H2S adsorbed on β-Si3N4(10-10) with 4.5 NH2 and 4.5 NH per nm², coverage 0.76 per nm², intact; RPBE-D3//r2SCAN+rVV10 (remark: not checked against measurements); adsorption energy (negative if bound): -0.47 eV